We ran rev-vdW-DF2 on Rh(CH₃C(O)CC(CH₃)O)(CO)₂ on Al/Rh-terminated RhAl(110) (remark: this method missed its lab check) and found that its E_f (vs. Rh(s), CH₄(g), H₂O(g), H₂(g)) is 7.11 eV. When an O vacancy near the interface of amorphous SiO2 on amorphous InGaZnO4 (model 2) (1.3 Å into the amorphous InGaZnO4 from interface 2, at a site bonded to 2 In + 1 Zn, Fermi level at the VBM of amorphous InGaZnO4, against O2 molecules) is calculated with HISS (remark: one site in one model; not checked against measurements), the defect formation energy in charge state 0 is 3.63 eV.